According to DFT-LDA, the cesium rubidium platinum iodide CsRbPtI6 (space group F-43m) has an energy of mixing from Rb2PtI6 and Cs2PtI6 in the Fm-3m structure of 0.526 meV/atom.